Calculated properties

DFT-r2SCAN predicts that monoclinic Ag15Hg2Al15O32 in C2/m has a volume of 11 Å³ per atom.
RPBE predicts that the (001) face of tetragonal MnCo in P4/nmm has an adsorption energy of H by RPBE of -0.17 eV.
DFT-r2SCAN predicts that Nd2Ir2O7 in Imm2 (remark: 4f moments left out) has a net moment of 0.0 μB per atom.
DFT-HSE06 gives monoclinic BaCa2Pb4S7 in C2/m a computed band gap of 2.4 eV.
r2SCAN+rVV10 predicts that Ti3Ta3Ru8Sn2 in Pm-3m has an energy of formation of -0.5 eV per atom.
DFT-r2SCAN predicts that trigonal Ba2Sr4Al3Sb3O18 in P-3m1 has an energy of formation of -2.8 eV per atom.
r2SCANh gives triclinic Cs4Cd6S9 in P1 a computed band gap of 2.9 eV.
G0W0 from HSE06 with spin-orbit coupling predicts that orthorhombic BaNb2MoO6 in Cmcm (start: HSE06) has a computed band gap of 2.2 eV.
DFT-r2SCAN predicts that V_{Zn}^{0} in tetragonal ZnCN2 in I-42d has a change of the net moment by a vacancy of 0.00 μB.
DFT-r2SCAN predicts that triclinic CsLa6Ta11WO40 in P-1 has a bulk modulus of 37 GPa.
r2SCAN+rVV10 predicts that V_{Bi}^{0} in monoclinic BiAsO3 in P21/c has a change of the net moment by a vacancy of 1 μB.
DFT-r2SCAN predicts that tetragonal Li3Sc2Ir3 in P4/mmm has a density of 9.34 g/cm³, an energy above competing phases of 99 meV/atom, a cohesive energy of 4.83 eV/atom and a states at Fermi level of 0.30 per eV per atom.
DFT-r2SCAN predicts that tetragonal Hf2Ni in I4/mcm has an energy of formation of -0.3 eV per atom.
DFT-r2SCAN gives rhombohedral ErAuO2 in R-3m a density of 10.31 g/cm³ and an energy above competing phases of 64 meV/atom.
DFT-r2SCAN predicts that the (010) face of orthorhombic Ca7Zn8PdO16 in Pmn21 has a surface energy of 1.3 J/m².
DFT-r2SCAN gives cubic Y2NiRu in Fm-3m a volume of 19 Å³ per atom.
r2SCAN+U+rVV10 predicts that CrCl2F in Immm has a computed band gap of 2.4 eV.
the study of adsorption in HSE06+D4 (starting from r2SCAN's structures) gives the (211) face of tetragonal RuIr2Sn7 in I4/mmm an adsorption energy of C by HSE06+D4 of 3.52 eV, an adsorption energy of CH3 by HSE06+D4 of 0.42 eV and an adsorption energy of C less that of CH3 by HSE06+D4 of 3.09 eV.
DFT-r2SCAN predicts that In7GaO12 in R-3 has a net moment of 0.0 μB per atom.
DFT-HSE06 gives monoclinic Y2O3 in C2/m an energy of formation of -3.7 eV per atom. In experiments on Y2O3 (cubic, Ia-3), the formation enthalpy is -3.95 eV/atom (298 K).
r2SCAN+rVV10 predicts that triclinic PbCr2Sn3O8(PO4)4 in P1 has a bulk modulus of 46 GPa.
DFT-r2SCAN predicts that tetragonal ordered In0.5Al0.5As in P-4m2 has a net moment of 0.0 μB per atom.
DFT-HSE06 predicts that monoclinic LiBeB5As in C2/m has a computed least direct gap of 3.35 eV.
DFT-PBEsol gives hexagonal Ta2AlB6 in P6/mmm a shear modulus of 154 GPa and a Young's modulus of 383 GPa.